According to r²SCAN, a Zn atom (bonded to 4 O and 1 H; to 4 O without the defect; 1.87 Å from the defect) at an O vacancy holding two H (charge 0; as two H on metals; the missing O was bonded to 2 In and 2 Zn; nearest metals In at 2.2 Å, In at 2.2 Å, Zn at 2.4 Å, Zn at 3.1 Å and Zn at 3.1 Å) in a-InGaZnO (In:Ga:Zn = 2:1:3) (remark: not checked against measurements; a learned potential made the glass; with the core hole its sign may differ) has an initial-state Zn 1s core-level binding energy shift relative to the Zn average in the defect-free film of 0.05 eV and a Zn 1s binding energy shift without final-state effects, relative to the same atom in the absence of the defect of 0.13 eV.
According to r²SCAN, a Zn atom (neighbours O at 1.92, 1.97, 1.97 and 2.04 Å; nearest metal Zn at 2.67 Å; 3.81 Å from the defect) at interstitial H (charge +1; as a hydroxyl; nearest metals Ga at 2.4 Å, In at 2.6 Å, Zn at 2.9 Å, In at 3.1 Å and In at 3.2 Å) in amorphous In-Ga-Zn oxide (In:Ga:Zn = 5:1:6) (remark: not checked against measurements; a learned potential made the glass; without the cell's charged background, about 0.2 eV higher per unit of positive charge; with the core hole its sign may differ) has an initial-state Zn 1s core-level binding energy shift relative to the Zn average in the defect-free film of 0.01 eV and a Zn 1s binding energy shift without final-state effects, relative to the same atom in the absence of the defect of 0.27 eV.
According to r²SCAN, a Zn atom (bonded to 4 O; 3.85 Å from the defect) at interstitial H (charge -1; as a hydroxyl; nearest metals In at 2.5 Å, In at 2.6 Å, In at 2.8 Å, In at 2.9 Å and In at 3.3 Å) in amorphous In-Zn oxide (In:Zn = 1:2) (remark: not checked against measurements; a learned potential made the glass; metals trap two of the electrons, and in HSE06 such forms are almost never as stable as charge +1; includes a lasting rearrangement of the glass; without the cell's charged background, about 0.2 eV higher per unit of positive charge; with the core hole its sign may differ) has an initial-state Zn 1s core-level binding energy shift relative to the Zn average in the defect-free film of -0.13 eV and a Zn 1s binding energy shift without final-state effects, relative to the same atom in the absence of the defect of -0.24 eV.
At the r²SCAN level, a Zn atom (bonded to 4 O; 3.57 Å from the defect) at an O vacancy holding one H (charge +1; as H on metal; the missing O was bonded to 4 In and 1 Zn; nearest metals Zn at 2.1 Å, In at 2.3 Å, In at 2.3 Å, In at 2.5 Å and In at 2.7 Å) in amorphous oxide of In and Zn in the atomic ratio 2:1 (remark: not checked against measurements; a learned potential made the glass; without the cell's charged background, about 0.2 eV higher per unit of positive charge; with the core hole its sign may differ) shows an initial-state Zn 1s core-level binding energy shift relative to the Zn average in the defect-free film of 0.03 eV and a Zn 1s binding energy shift without final-state effects, relative to the same atom in the absence of the defect of 0.02 eV.
According to r²SCAN, a Zn atom (bonded to 4 O; 3.52 Å from the defect) at an O vacancy (charge 0; the missing O was bonded to 1 In and 2 Ga; nearest metals In at 1.6 Å, Ga at 1.7 Å, Ga at 2.2 Å, Zn at 3.4 Å and Zn at 3.5 Å) in a-InGaZnO (In:Ga:Zn = 2:1:1) (remark: not checked against measurements; a learned potential made the glass; with the core hole its sign may differ) has an initial-state Zn 1s core-level binding energy shift relative to the Zn average in the defect-free film of -0.05 eV and a Zn 1s binding energy shift without final-state effects, relative to the same atom in the absence of the defect of -0.54 eV.
At the r²SCAN level, a Zn atom (bonded to 5 O; 2.87 Å from the defect) at an O vacancy (charge +2; the missing O was bonded to 3 In; nearest metals In at 2.2 Å, In at 2.4 Å, In at 2.7 Å, Zn at 2.9 Å and In at 3.4 Å) in amorphous oxide of In and Zn in the atomic ratio 5:1 (remark: not checked against measurements; a learned potential made the glass; without the cell's charged background, about 0.2 eV higher per unit of positive charge; with the core hole its sign may differ) shows an initial-state Zn 1s core-level binding energy shift relative to the Zn average in the defect-free film of 0.11 eV and a Zn 1s binding energy shift without final-state effects, relative to the same atom in the absence of the defect of 0.15 eV.
At the r²SCAN level, a Zn atom (with a share of the trapped electrons; neighbours O at 2.00, 2.01 and 2.13 Å; nearest metal Ga at 2.45 Å; 1.63 Å from the defect) at an O vacancy (charge 0; the missing O was bonded to 2 In, 1 Ga and 1 Zn; nearest metals Zn at 1.6 Å, Ga at 1.7 Å, In at 2.4 Å, In at 2.6 Å and In at 3.5 Å) in amorphous In-Ga-Zn oxide (In:Ga:Zn = 2:3:1) (remark: not checked against measurements; a learned potential made the glass; with the core hole its sign may differ) shows an initial-state Zn 1s core-level binding energy shift relative to the Zn average in the defect-free film of 1.02 eV and a Zn 1s binding energy shift without final-state effects, relative to the same atom in the absence of the defect of 0.81 eV.
According to r²SCAN, a Zn atom (bonded to 4 O; 3.99 Å from the defect) at interstitial H (charge -1; as a hydroxyl; nearest metals Zn at 2.2 Å, Zn at 2.3 Å, Zn at 2.4 Å, Zn at 2.4 Å and Zn at 2.5 Å) in amorphous oxide of In and Zn in the atomic ratio 1:5 (remark: not checked against measurements; a learned potential made the glass; metals trap two of the electrons, and in HSE06 such forms are almost never as stable as charge +1; includes a lasting rearrangement of the glass; without the cell's charged background, about 0.2 eV higher per unit of positive charge; with the core hole its sign may differ) has an initial-state Zn 1s core-level binding energy shift relative to the Zn average in the defect-free film of 0.17 eV and a Zn 1s binding energy shift without final-state effects, relative to the same atom in the absence of the defect of -0.31 eV.
At the r²SCAN level, a Zn atom (with a share of the trapped electrons; neighbours O at 1.90, 2.05 and 2.19 Å; nearest metal Zn at 2.41 Å; 4.21 Å from the defect) at interstitial H (charge -1; as a hydroxyl; nearest metals Zn at 2.6 Å, Zn at 2.6 Å, Zn at 2.6 Å, Ga at 2.6 Å and Zn at 2.8 Å) in a-InGaZnO (In:Ga:Zn = 1:3:6) (remark: not checked against measurements; a learned potential made the glass; it may ionize in a larger cell; metals trap two of the electrons, and in HSE06 such forms are almost never as stable as charge +1; includes a lasting rearrangement of the glass; without the cell's charged background, about 0.2 eV higher per unit of positive charge; with the core hole its sign may differ) shows an initial-state Zn 1s core-level binding energy shift relative to the Zn average in the defect-free film of 0.55 eV and a Zn 1s binding energy shift without final-state effects, relative to the same atom in the absence of the defect of 0.44 eV.
At the r²SCAN level, a Zn atom (bonded to 4 O; 3.60 Å from the defect) at interstitial H (charge +1; as a hydroxyl; nearest metals Zn at 2.5 Å, Ga at 2.5 Å, Zn at 2.6 Å, Zn at 2.9 Å and Zn at 3.1 Å) in amorphous oxide of Ga and Zn in the atomic ratio 1:2 (remark: not checked against measurements; a learned potential made the glass; without the cell's charged background, about 0.2 eV higher per unit of positive charge; with the core hole its sign may differ) shows an initial-state Zn 1s core-level binding energy shift relative to the Zn average in the defect-free film of -0.34 eV and a Zn 1s binding energy shift without final-state effects, relative to the same atom in the absence of the defect of 0.09 eV.
According to r²SCAN, a Zn atom (neighbours O at 1.90, 1.95 and 1.98 Å; nearest metal Ga at 3.02 Å; 2.55 Å from the defect) at interstitial H (charge +1; as a hydroxyl; nearest metals Ga at 2.3 Å, Ga at 2.5 Å, Zn at 2.6 Å, Ga at 2.6 Å and Zn at 3.1 Å) in amorphous oxide of Ga and Zn in the atomic ratio 5:1 (remark: not checked against measurements; a learned potential made the glass; without the cell's charged background, about 0.2 eV higher per unit of positive charge; with the core hole its sign may differ) has an initial-state Zn 1s core-level binding energy shift relative to the Zn average in the defect-free film of 0.69 eV and a Zn 1s binding energy shift without final-state effects, relative to the same atom in the absence of the defect of 0.70 eV.
According to r²SCAN, a Zn atom (neighbours O at 1.90, 1.95, 2.04 and 2.10 Å; nearest metal Zn at 3.03 Å) in amorphous In-Ga-Zn oxide (In:Ga:Zn = 2:1:2) (defect-free, quenched sample 5) (remark: not checked against measurements; a learned potential made the glass) has an initial-state Zn 1s core-level binding energy shift relative to the Zn average in the defect-free film of 0.18 eV.